Simulation summary

According to DFT-PBEsol, Y2In2Se3S3 [P1] has a bulk elastic modulus of 63 GPa.
At the DFT (r2SCAN) level, rock-salt TiN [Fm-3m] shows a λ_ep of 0.756 and an average distance an electron travels between collisions at 300 K of 3.756 nm.